DFT results

| Crystal | Space group | Case | Method | Remark | Result |
|---|---|---|---|---|---|
| α-GaN | - | Ga-site Mg paired with Ga-site Ca, charge 0, spin 1, about C1 symmetry, nucleus: Ga with 4 N at 1.92 to 1.96 Å, 4.02 Å from the atom with the most spin | DD-PBE0 on HSE06 geometries | the isotropic part lacks core polarization | isotropic hf interaction constant a of ⁶⁹Ga -47.3 MHz; ⁶⁹Ga anisotropic hyperfine parameter b (A∥ = a + 2b) 1.07 MHz |
| non-crystalline InGaZnO4 | - | Ga atom (bonded to 5 O; 3.97 Å from the defect) at an O vacancy (charge +2; the missing O was bonded to 2 Ga and 1 Zn; nearest metals Zn at 2.1 Å, Ga at 2.4 Å, Zn at 2.9 Å, Ga at 2.9 Å and In at 3.1 Å) | r²SCAN | such values missed their lab check; a learned potential made the glass | ⁷¹Ga NMR quadrupolar coupling parameter C_Q -22.8 MHz; EFG tensor asymmetry 0.62 |
| reaction Rh(C2H4)(Cp)* → Rh(C2H4)* + (Cp)* on Rh(100) | - | - | r2SCAN+rVV10//rev-vdW-DF2 | this method puts whole depositions too far uphill; a bond is so stretched that an adsorbate may be little more than its pieces; a pose with a barely broken bond is lower | reaction energy with each species adsorbed separately -0.20 eV |
| a-In–Ga–Zn–O with cation ratio In:Ga:Zn = 2:1:1 | - | O atom (bonded to 1 In, 1 Ga and 1 Zn; to 1 In, 2 Ga and 1 Zn without the defect; 2.19 Å from the defect) at an O vacancy holding one H (charge +1; as H on metal; the missing O was bonded to 1 In and 2 Ga; nearest metals Ga at 1.7 Å, Ga at 2.2 Å, In at 2.3 Å, In at 3.0 Å and Zn at 3.4 Å) | r²SCAN | not checked against measurements; a learned potential made the glass; without the cell's charged background, about 0.2 eV higher per unit of positive charge; with the core hole its sign may differ | initial-state ΔBE(O 1s) vs. the O mean in the defect-free film -0.08 eV; initial-state oxygen 1s core-electron binding energy minus that of the same atom without the defect -0.22 eV |
| hexagonal titanium boride (TiB2) | P6/mmm, no. 191 | interstitial N, most stable site, N taken from NH3 with release of H2 | PBEsol on rescaled r2SCAN geometries | not checked against measurements | heat of solution without zero-point correction 5.55 eV; E_sol incl. r2SCAN ZPE 5.17 eV |
| BP/MoSSe bilayer with BP on top and MoSSe ordered S-Mo-Se from the bottom, in AbA Ca stacking | - | sites lettered from the bottom, anions in capitals, strained to a common lattice | rev-vdW-DF2 with spin-orbit coupling | not checked against measurements | calculated band gap 0.75 eV |
| 4H-SiC | - | Si-site Ru, 4H polytype, hexagonal (h) Si site, charge +1, 1 unpaired electron, no free-carrier scattering, averaged over directions | HSE06 (partly with r2SCAN force constants) + T-matrix and Boltzmann transport | the same calculation in r2SCAN missed its lab check on dopants that give free carriers; the defect's scattering is probably a little low; leaves out scattering by the defect's spin or reorientation; rough, as its electronic state depends on the k-points; the force constants are rough | lattice thermal conductivity at 300 K for a defect concentration of 1 × 10¹⁷ cm⁻³ 466 W/mK; lattice component of the thermal conductivity at 300 K with 1 × 10¹⁸ defects per cm³ 431 W/mK; lattice heat conductivity for 1 × 10¹⁹ defects per cubic centimeter at 300 K 328 W/mK; lattice contribution to the thermal conductivity at 300 K with 1 × 10²⁰ defects per cm³ 174 W/mK |
| amorphous In-Ga mixed oxide with a molar In-to-Ga ratio of 1:1 | - | O atom (bonded to 1 In and 2 Ga; 3.18 Å from the defect) at an O vacancy (charge 0; the missing O was bonded to 3 Ga; nearest metals Ga at 1.5 Å, Ga at 1.6 Å, Ga at 2.4 Å, In at 3.4 Å and Ga at 3.4 Å) | r²SCAN | not checked against measurements; a learned potential made the glass; with the core hole its sign may differ | initial-state ΔBE(O 1s) vs. the O mean in the defect-free film -0.30 eV; initial-state oxygen 1s core-electron binding energy minus that of the same atom without the defect 0.02 eV |